DFT results

[r²SCAN] hexagonal Ta7LuO19 in P-6c2: incompressibility = 202 GPa
[r²SCAN] rhombohedral TlRbO2 in R-3m: incompressibility = 83 GPa
[r²SCAN] orthorhombic Sn2In2Co3 in Immm: incompressibility = 119 GPa
[r²SCAN+rVV10] orthorhombic Cu2KCl3 in Immm: incompressibility = 36 GPa
[r²SCAN] orthorhombic LaPS3 in Pna2_1: incompressibility = 42 GPa
[r²SCAN] orthorhombic Sn2MnHo in Pbam: incompressibility = 67 GPa
[r²SCAN] tetragonal magnesium germanium arsenide in I-42d: incompressibility = 60 GPa
[r²SCAN] hexagonal PdTi2C in P6_3/mmc: incompressibility = 182 GPa
[r²SCAN] half-Heusler NiMnSb in F-43m: incompressibility = 111 GPa
[r²SCAN] L12 FeNi3 in Pm-3m: incompressibility = 210 GPa
[r²SCAN] orthorhombic AgCaPO4 in Cmcm: incompressibility = 103 GPa
[r²SCAN] NaCl-type yttrium antimonide: incompressibility = 64 GPa; vs experimental value: bulk modulus = 66 GPa (NaCl type)